Formula  Space group  System  Functional  Result
triclinic Li4MnNb2O12W  P1  -  r2SCAN  calculated bandgap 2.22 eV
KAu2Sn  Pnma  (201) surface  r2SCAN  surface energy 0.40 J/m2
MgCd3Te4  Amm2  interstitial B  r²SCAN+rVV10  B–host binding energy for a single guest atom -4.36 eV; relaxation volume Ω_rel of an interstitial boron atom 19.2 Å³; change in the cell's net magnetic moment due to a single boron interstitial 1 μ_B
La3GaO6  Cmc21  interstitial Cu  r²SCAN, against HSE06's band edges  donor ionization energy ΔE_D from the conduction band edge 1.55 eV; deepest defect transition level, from the nearer of the VBM and CBM 1.81 eV; acceptor charge transition level referenced to the VBM 3.93 eV
Cu2O  Pn-3m  B on O's site  the study of a defect (r²SCAN, against HSE06's band edges)  E_form (mid-gap Fermi level, growth conditions favoring the defect) 5.67 eV
wurtzite OZn  -  zinc-site copper (Cu_Zn)  the study of a defect (r²SCAN, against HSE06's band edges)  E_form (mid-gap Fermi level, growth conditions favoring the defect) 0.87 eV
CuCdAlTe3  I-42d  (110) surface  r²SCAN+rVV10  valence band maximum below the vacuum level 5.14 eV
Ti3SnO8  Immm  Sc on Ti's site  the study of a defect (r²SCAN, against HSE06's band edges)  E_form (mid-gap Fermi level, growth conditions favoring the defect) 0.33 eV; defect formation energy at mid-gap on the lowest-energy site under the most favorable growth conditions 0.33 eV
triclinic Ca8Ge7O24Sb  P-1  -  r²SCANh  calculated bandgap 0.00 eV
Ag2HgSiSe4  I-42m  (102) surface  r²SCAN+rVV10  surface energy 0.42 J/m2
(210)-oriented cubic GaIrTi6 surface  Pm-3  -  RPBE  H adsorption energy (RPBE) -0.998 eV
orthorhombic Ga20La11LuO48  F222  -  HSE06  enthalpy of formation -2.61 eV atom⁻¹
monoclinic CuLuO8W2  P2/c  -  r2SCAN  enthalpy of formation -2.45 eV atom⁻¹
(0001)-oriented AlCNb2 MAX phase surface  P6_3/mmc  -  r2SCAN  surface energy 2.47 J/m2
In2BiAs  P-4m2  -  r²SCAN+rVV10  A({001})/A_total from the Wulff construction 0.8 %
cubic GeTa  P2_13  oxygen interstitial (O_i)  r2SCAN  O–host binding energy for a single guest atom 1.61 eV; relaxation volume Ω_rel of an interstitial oxygen atom 8.7 Å³; change in the cell's net magnetic moment due to a single oxygen interstitial 0.00 μ_B